Simulation summary

- K₂PdC₂ [P3̄m1, No. 164], neutral vacancy on the carbon sublattice, 30-atom supercell, elemental reference states: PET-OMat-S (machine-learned potential) defect formation enthalpy ΔH_f 4.1 eV
- ZnSiO₃ (zinc metasilicate) [C2/m, No. 12], neutral interstitial hydrogen, 30-atom supercell, elemental reference states: r²SCAN+rVV10 (remark: doubtful: it includes the strain energy of another functional's geometry) defect formation enthalpy ΔH_f 2.0 eV
- FeOF [Pmn21], neutral Fe vacancy, 24-atom cell, from the pure elements: revPBE (remark: doubtful: it includes the strain energy of another functional's geometry) defect formation enthalpy ΔH_f 4.2 eV
- Mg3As2 [P42/nmc], neutral As vacancy (site 2 of 3), 40-atom cell, Mg-rich: PET-OMat-S (machine-learned potential) defect formation enthalpy ΔH_f 1.3 eV